Simulation summary

compound & case & functional & remark & removal energy (at the easiest site found, with any ligands taken from the surface) [eV] \\
\hline
β-Si$_3$N$_4$(0001) (6.0 OH/nm², 6.0 NH/nm²) after uptake of 0.7 HCl/nm² & removal of one surface atom as NH3(g), 1.50 nm² cell & HSE06//r2SCAN+rVV10 & not checked against measurements; an upper bound; the starting surface has a lower form & 4.30 \\